Computed values

Y$_{3}$Ga$_{2}$Ge$_{2}$ (space group C2/m) was studied in r2SCAN+D3(BJ), where its density of electronic states g(E) within roughly 0.4 eV on either side of the Fermi level equals 0.500 states/eV per atom. Within r2SCAN+rVV10, a neutral Ru-on-Ni antisite in BaNiRuGe2 (space group I-4m2) (25-atom cell, from the pure elements) is found to have a formation energy of 0.20 eV. Within DFT-LDA, a slab model of the (110) surface of MgF$_{2}$ (about 10 Å thick) is found to have a conduction band minimum below the vacuum level of 3.31 eV. The (0 1 0) face of Sr$_{4}$O$_{3}$F$_{2}$ (space group C2/m) (7.2 Å film) was studied in r²SCAN, where its conduction band minimum below the vacuum level equals 1.12 eV. FeCoTe4 (space group P2/m, No. 10) was studied in HSE12, where its highest spin moment of any atom equals 3.002 Bohr magnetons. Within SG4, $\mathrm{In_{Au}}$ in Y$_{2}$Rh$_{3}$Au (space group R$\bar{3}$m) (1 in 4) (remark: doubtful: it includes the strain energy of another functional's geometry) is found to have a substitution energy E$_{sub}$ of 0.14 eV. $\mathrm{Mo_{Nb}}$ in Nb$_{2}$GaC MAX phase (1 in 16) was studied in HSEsol, where its density of electronic states g(E) within roughly 0.4 eV on either side of the Fermi level equals 0.304 states/eV per atom. Within r2SCAN+D3(BJ), $\mathrm{Si_{Ga}}$ in ordered Ga$_{0.5}$Al$_{0.5}$Te (space group P$\bar{6}$m2) (1 in 8) is found to have a unit-cell parameter a of 4.078 Å, a lattice parameter c of 17.06 Å, an average bond length at the dopant site (4 nearest neighbors) of 2.562 Å and a volumetric strain based on volume per atom of -0.359 %. Ti$_{3}$InS$_{6}$ (space group R$\bar{3}$) was studied in r²SCAN, where its unit-cell parameter a equals 5.930 Å and its lattice parameter c equals 22.90 Å. Within r²SCAN, ordered PdSe$_{0.875}$S$_{0.125}$ (space group P1) is found to have a formation energy of -0.40 eV/atom. Neutral $\mathrm{Ga_{i}}$ in GaAl$_{2}$P$_{2}$As (space group Cm) (36-atom cell, from the pure elements) was studied in WC (remark: doubtful: it includes the strain energy of another functional's geometry), where its formation energy equals 3.04 eV. Within r²SCAN, Ag4Hg2SeSI4 (space group Cm) is found to have a mean atomic volume of 32.4 Å^3/atom. KLaZrSnO$_{6}$ (space group I$\bar{4}$) was studied in r²SCAN, where its conduction-band effective mass equals 0.86 m₀. Within PET-OMat-S+D3(BJ) (machine-learned potential), ordered BiSbS$_{0.5}$Te$_{2.5}$ (space group P2/m) is found to have a formation energy of -0.21 eV/atom. Within rSCAN, SnWSe$_{4}$ (space group P2/m) (remark: doubtful: it includes the strain energy of another functional's geometry) is found to have a mixing energy relative to SnSe$_{2}$ and WSe$_{2}$ in the P$\bar{3}$m1 structure of 49.73 meV atom⁻¹. $\mathrm{S_{F}}$ (4-fold site) in Tl$_{5}$F$_{3}$Br$_{2}$ (space group C2/m) (1 in 9) was studied in HSE (remark: doubtful), where its net μ$_{spin}$ per cell equals 1 Bohr magnetons and its highest spin moment of any atom equals 0.254 Bohr magnetons. Within GGA-PBEsol, the (001) surface of InHBr (space group C2/m) (13.4 Å film) is found to have an ionization energy of 5.19 eV. $\mathrm{Fe_{Mn}}$ in NaMnCl$_{3}$ (space group R$\bar{3}$) (1 in 6) was studied in GGA-PBEsol, where its substitution energy E$_{sub}$ equals 1.27 eV. $\mathrm{Sn_{Al}}$ (6-fold site) in Y$_{3}$Ag$_{2}$Al$_{7}$ (space group C2/m) (1 in 21) was studied in r2SCAN+SOC, where its density of electronic states g(E) within roughly 0.4 eV on either side of the Fermi level equals 0.315 states/eV per atom. Within HSE03, the (0 0 1) face of CaPdIn$_{2}$ (space group Cmcm) (7.7 Å film) is found to have a work function of 3.82 eV. The (0 1 0) face of ZnGaNO (space group Pmc2$_{1}$) (5.6 Å film) was studied in GGA-PBEsol, where its conduction band minimum below the vacuum level equals 4.38 eV. PdSnS (space group P2$_{1}$3) was studied in r²SCAN, where its unit-cell parameter a equals 6.175 Å. Within r²SCAN, $\mathrm{Sr_{Rb}}$ in ordered Rb$_{0.5}$K$_{0.5}$PbAs (space group P3m1) (1 in 4) is found to have a unit-cell parameter a of 4.370 Å, a lattice parameter c of 12.48 Å, an average bond length at the dopant site (3 nearest neighbors) of 3.060 Å and a volumetric strain based on volume per atom of -0.265 %. The (1 1 0) face of Mg$_{3}$Y$_{2}$ (space group P4/mmm) (10.5 Å film) was studied in r2SCAN+D3(BJ)-ATM (remark: doubtful: it includes the strain energy of another functional's geometry), where its surface energy per unit area equals 1.06 J m⁻². Hf2Nb2CN3 (space group P4/mmm) was studied in PBEsol+DMFT, where its largest long-lived d-shell local moment in the paramagnetic state equals 0.133 Bohr magnetons and its largest instantaneous d-electron local moment equals 1.628 Bohr magnetons. Within DFT-LDA, the (100) surface of ZrNi5B2 (space group Immm) (5.1 Å film) is found to have a density of electronic states g(E) within roughly 0.2 eV on either side of the Fermi level of 0.644 states/eV per atom. Within SOGGA, the (11$\bar{2}$0) face of ordered Sr$_{0.5}$Ca$_{0.5}$F (space group R$\bar{3}$m) (12.3 Å film) is found to have a density of electronic states g(E) within roughly 0.2 eV on either side of the Fermi level of 0.306 states/eV per atom. A vanadium substitutional on Ti in TiAlN (space group I$\bar{4}$m2) (1 in 10) was studied in GGA-PBEsol, where its density of electronic states g(E) within roughly 0.4 eV on either side of the Fermi level equals 0.538 states/eV per atom. The (1 0 0) face of LaZnSi (space group I$\bar{4}$m2) (4.2 Å film) was studied in r²SCAN, where its ⟨d$_{NN}$⟩ equals 2.583 Å, its vertical distance between the film's topmost and bottommost nuclei equals 3.341 Å and its minimum distance between any two atoms equals 2.319 Å. Within r²SCAN, the (0 1 0) face of BaPd$_{2}$Al$_{5}$ (space group Immm) (18.3 Å film) is found to have a work function of 3.41 eV. Within HISS, Ti4MoIr5 (space group P4/mmm) is found to have a computed E$_{gap}$ of 0.00 eV. The (1 1 0) face of MgCu$_{2}$SnSe$_{4}$ (space group Pmn2$_{1}$) (10.6 Å film) was studied in HISS+SOC, where its conduction band minimum below the vacuum level equals 3.84 eV.